{"compound": "Sc4ZnS2", "space_group": "Cmcm", "method": "GGA-PBEsol", "modulus of rigidity (G) [GPa]": 42, "Young's modulus [GPa]": 110}
{"compound": "BaSb", "space_group": "P-62m", "method": "r²SCAN", "modulus of rigidity (G) [GPa]": 15, "Young's modulus [GPa]": 39}
{"compound": "GaOF", "space_group": "P41212", "method": "r²SCAN", "modulus of rigidity (G) [GPa]": 31, "Young's modulus [GPa]": 85}
{"compound": "AcAu3", "space_group": "P63/mmc", "method": "r²SCAN", "modulus of rigidity (G) [GPa]": 26, "Young's modulus [GPa]": 70}